amorphous ZrO2 on an amorphous Al2O3 substrate, Zr atom (bonded to 7 O at 2.12 to 2.36 Å; 1.9 Å from the defect's centre; 2.6 Å into the amorphous ZrO2 from the interface) at an O vacancy (charge 0; 4.2 Å into the amorphous ZrO2 from the interface) in a stack; r2SCAN ΔSCF on HSE06 geometries (remark: atoms' shifts narrowly missed their lab check; one small model of the interface; includes a wider rearrangement of the stack); Zr 3d CLS vs. mean BE inside defect-free a-ZrO2 -1.09 eV